Calculated properties

Task: estimate the PET-OMat-S (machine-learned potential) result for Hf7CN6 in R-3m, No. 166 (+2% biaxial strain in the (0001) plane, other dimensions held).
Answer: energy relative to the unstrained cell 16.20 meV/atom and mean in-plane stress, positive in tension 10.58 GPa

Q: What does GFN1-xTB (tight binding) give for diamond cubic Sn (-1% biaxial strain in the (001) plane)?
A: The energy relative to the unstrained cell is 1.231 meV/atom and the mean in-plane stress, positive in tension is -0.594 GPa.

Task: estimate the rev-vdW-DF2 result for HfZr2TaSe8 in C2/m, No. 12 (+2.4% shear strain between [001] and [010]).
Answer: energy relative to the unstrained cell 2.043 meV/atom and shear stress 1.107 GPa

Task: estimate the DFT (LDA) result for yavapaiite-type BaSnP2O8 (+2.4% uniaxial strain along [001]) (remark: doubtful: it includes the strain energy of another functional's geometry).
Answer: energy relative to the unstrained cell 4.248 meV/atom

Q: What does DFT (PBEsol) give for YAlO3 in R32, No. 155 (-3% uniaxial strain along [0001], other dimensions held)?
A: The energy relative to the unstrained cell is 7.802 meV/atom and the uniaxial stress, positive in tension is -7.075 GPa.

Task: estimate the PET-OMAD-S+D3(BJ) (machine-learned potential) result for Mg2Cd2SeTe3 in Cm, No. 8 (+1.6% uniaxial strain along [001]).
Answer: energy relative to the unstrained cell 0.791 meV/atom and uniaxial stress, positive in tension 0.523 GPa

Task: estimate the SevenNet-0 (machine-learned potential) result for Hf8C5 in R-3m (+2% biaxial strain in the (0001) plane, other dimensions held).
Answer: energy relative to the unstrained cell 15.26 meV/atom and mean in-plane stress, positive in tension 7.617 GPa

Q: What does PET-OMat-S (machine-learned potential) give for LiCuIn2Se4 in I-4 (-1.5% biaxial strain in the (001) plane, other dimensions held)?
A: The energy relative to the unstrained cell is 3.284 meV/atom and the mean in-plane stress, positive in tension is -1.394 GPa.

Q: What does PET-OMat-S (machine-learned potential) give for ordered Cd0.5Zn0.5S in P3m1, No. 156 (-2.4% uniaxial strain along [0001])?
A: The energy relative to the unstrained cell is 3.744 meV/atom and the uniaxial stress, positive in tension is -2.117 GPa.

Task: estimate the GFN1-xTB (tight binding) result for In2GaAlN4 in Cm, No. 8 (+2.25% uniaxial strain along [100]).
Answer: energy relative to the unstrained cell 2.167 meV/atom and uniaxial stress, positive in tension 2.218 GPa

Q: What does SCAN give for a sheet of CdI2 (+2.25% biaxial strain in its plane)?
A: The energy relative to the unstrained cell is 3.942 meV/atom and the mean in-plane stress, positive in tension is 0.651 N/m.

Task: estimate the PET-OMAD-S (machine-learned potential) result for Hf3Ti2Ga3 in P63/mcm, No. 193 (+1.2% biaxial strain in the (0001) plane).
Answer: energy relative to the unstrained cell 3.961 meV/atom and mean in-plane stress, positive in tension 2.882 GPa

Q: What does MACE-MPA-0 (machine-learned potential) give for PdNi in R-3m, No. 166 (+2% biaxial strain in the (0001) plane, other dimensions held)?
A: The energy relative to the unstrained cell is 12.39 meV/atom and the mean in-plane stress, positive in tension is 6.951 GPa.

Q: What does DFT (PBEsol) give for Sr4PtO6 in R-3c, No. 167 (+2% uniaxial strain along [1-100])?
A: The energy relative to the unstrained cell is 1.987 meV/atom and the uniaxial stress, positive in tension is 2.303 GPa.

Task: estimate the PET-OMAD-S+D3(BJ) (machine-learned potential) result for trigonal Se in P3221 (-1.5% uniaxial strain along [1-100]).
Answer: energy relative to the unstrained cell 0.157 meV/atom and uniaxial stress, positive in tension -0.626 GPa

Q: What does DFT (PBEsol) give for TlAlSe2 in I4/mcm, No. 140 (+2.25% biaxial strain in the (100) plane, other dimensions held)?
A: The energy relative to the unstrained cell is 6.926 meV/atom and the mean in-plane stress, positive in tension is 1.828 GPa.

Q: What does PBE+D3(BJ) give for In4TeSe2S in P3m1, No. 156 (-3.6% uniaxial strain along [1-100])?
A: The energy relative to the unstrained cell is 6.499 meV/atom and the uniaxial stress, positive in tension is -1.912 GPa.

Task: estimate the DFT (PBEsol) result for RuFeTe4 in P2/m (+1% uniaxial strain along [010]).
Answer: energy relative to the unstrained cell 1.108 meV/atom and uniaxial stress, positive in tension 1.673 GPa

Task: estimate the DFT (PBE) result for GaAl2As3 in P3m1, No. 156 (-1.2% biaxial strain in the (0001) plane).
Answer: energy relative to the unstrained cell 3.286 meV/atom and mean in-plane stress, positive in tension -1.889 GPa

Task: estimate the DFT (PBEsol) result for TiO2 in Pnma, No. 62 (+4.5% biaxial strain in the (010) plane).
Answer: energy relative to the unstrained cell 40.18 meV/atom and mean in-plane stress, positive in tension 8.430 GPa

Task: estimate the SevenNet-0 (machine-learned potential) result for HfTiCu2Ge2 in I4mm, No. 107 (+2.4% biaxial strain in the (110) plane).
Answer: energy relative to the unstrained cell 10.04 meV/atom and mean in-plane stress, positive in tension 4.200 GPa

Task: estimate the SevenNet-0 (machine-learned potential) result for W2Co2CS in Pmn21 (+3% uniaxial strain along [010]).
Answer: energy relative to the unstrained cell 4.772 meV/atom and uniaxial stress, positive in tension 4.238 GPa

Q: What does SevenNet-0 (machine-learned potential) give for tausonite (SrTiO3) (-2.4% uniaxial strain along [111])?
A: The energy relative to the unstrained cell is 5.547 meV/atom and the uniaxial stress, positive in tension is -6.058 GPa.

Q: What does DFT (r2SCAN) give for ZrBeSi in P63/mmc (+1.5% biaxial strain in the (10-10) plane, other dimensions held)?
A: The energy relative to the unstrained cell is 6.793 meV/atom and the mean in-plane stress, positive in tension is 4.910 GPa.